- tetragonal Ge2 Ni7 Si1 (I4/mmm, tetragonal): PET-OMat-S (machine-learned potential) cell volume per atom 12.4 Å³/atom
- triclinic Fe1 Mn2 Ni6 Pd2 Pt1 (P1, triclinic): PET-OMat-S (machine-learned potential) cell volume per atom 12.6 Å³/atom
- hexagonal B1 Ga5 N6 (P-62m, hexagonal): vdW-DF3-opt2 cell volume per atom 12.6 Å³/atom
- trigonal Cs1 K1 Se1 Te1 (P3m1, trigonal): LDA cell volume per atom 39.7 Å³/atom